Calculated properties

Ti3GeO (space group Pm-3m, no. 221), at the lattice parameters of Ti3PbO; TM; N(E) within ~0.2 eV of EF 1.032 states/eV per atom; spin polarization P close to the Fermi level -7.15 %; largest local magnetic moment (spin contribution) 0.645 Bohr magnetons
Pd8Hf (space group I4/mmm, no. 139); SCAN; N(E) within ~0.2 eV of EF 0.909 states/eV per atom
PdMoTe4 (space group Cm, no. 8); r2SCAN+rVV10; N(E) within ~0.2 eV of EF 0.484 states/eV per atom
CuNi2Ca2 (space group Immm, no. 71); WC; N(E) within ~0.2 eV of EF 0.494 states/eV per atom
AlZn4Pd5 (space group P4/mmm, no. 123); HSE06 hybrid DFT; N(E) within ~0.2 eV of EF 0.255 states/eV per atom
AlGa2N2Sb (space group Imm2, no. 44); DFT (PBEsol); N(E) within ~0.2 eV of EF 0.217 states/eV per atom
Co2Ru2NbTi (space group Imm2, no. 44), +1.5% biaxial strain parallel to (010); HSE12s; N(E) within ~0.2 eV of EF 0.777 states/eV per atom; energy relative to the unstrained structure 5.900 meV per atom; average in-plane stress (tensile positive) 3.140 GPa
AlZr4SiC2 (space group P-6m2, no. 187), at the lattice parameters of Zr4GaSiC2; WC; N(E) within ~0.2 eV of EF 0.371 states/eV per atom
CrB-type zirconium monosilicide, ε_[001] = -1%, uniaxial; DFT (PBEsol); N(E) within ~0.2 eV of EF 0.265 states/eV per atom; mean carrier speed at the Fermi energy 4.983 10⁵ m/s; energy relative to the unstrained structure 0.996 meV per atom; σ (uniaxial, tension positive) -1.966 GPa
Rh4Co (space group I4/m, no. 87); DFT (PBEsol); N(E) within ~0.2 eV of EF 1.355 states/eV per atom; spin polarization P close to the Fermi level -1.59 %; G_VRH 155.0 GPa; polycrystalline Young's modulus (Hill) 390.6 GPa; elastic stiffness c11 450.6 GPa; elastic stiffness c12 166.3 GPa
ordered MoS0.5Se1.5 (space group Pm, no. 6), at the lattice parameters of Hf2SSe3; DFT-LDA; N(E) within ~0.2 eV of EF 0.732 states/eV per atom
Al2CuCo2Ti (space group Amm2, no. 38); MS-B86bl; N(E) within ~0.2 eV of EF 0.491 states/eV per atom
LaBaC (space group P4/nmm, no. 129), at the lattice parameters of BaLaO; HSE06 hybrid DFT; N(E) within ~0.2 eV of EF 0.666 states/eV per atom
PtNiCo2W2Ti2 (space group Cmmm, no. 65), +0.5% biaxial strain parallel to (001); vdW-DF-cx; N(E) within ~0.2 eV of EF 0.955 states/eV per atom
In4BNP4 (space group R3m, no. 160), at the lattice parameters of Ga4BNP4; r2SCAN meta-GGA; N(E) within ~0.2 eV of EF 0.029 states/eV per atom
Sc2InS (space group R-3m), +1.5% uniaxial strain along [1-100]; HSE06 hybrid DFT; N(E) within ~0.2 eV of EF 0.375 states/eV per atom; mean carrier speed at the Fermi energy 4.810 10⁵ m/s; energy relative to the unstrained structure 1.461 meV per atom; σ (uniaxial, tension positive) 1.567 GPa
SbB3N4 (space group Amm2, no. 38); MS1; N(E) within ~0.2 eV of EF 0.091 states/eV per atom
Ir3Co (space group Pm-3m, no. 221); r2SCAN+SOC; N(E) within ~0.2 eV of EF 1.324 states/eV per atom
Au6PdCoMn (space group Cm, no. 8); r2SCAN meta-GGA; N(E) within ~0.2 eV of EF 0.318 states/eV per atom; spin polarization P close to the Fermi level -14.76 %; largest local magnetic moment (spin contribution) 4.377 Bohr magnetons
Cd2Ca6N (space group Fm-3m, no. 225), -0.5% biaxial strain parallel to (111); r2SCAN+SOC; N(E) within ~0.2 eV of EF 0.717 states/eV per atom
Al2Ru3Cr (space group Cmmm, no. 65); SOGGA11; N(E) within ~0.2 eV of EF 0.703 states/eV per atom; largest local magnetic moment (spin contribution) 0.104 Bohr magnetons
ZrPt2SSe5 (space group P3m1); DFT-LDA; N(E) within ~0.2 eV of EF 0.146 states/eV per atom
Mn3Ta2Ge (space group R-3m, no. 166), ferromagnetic alignment; PBEsol+SOC; N(E) within ~0.2 eV of EF 0.933 states/eV per atom; largest local magnetic moment (spin contribution) 1.093 Bohr magnetons; largest single-atom μ_orb (magnitude) 0.003 Bohr magnetons
Ga3Ag2Ca (space group P6/mmm, no. 191); DFT (PBEsol); N(E) within ~0.2 eV of EF 0.275 states/eV per atom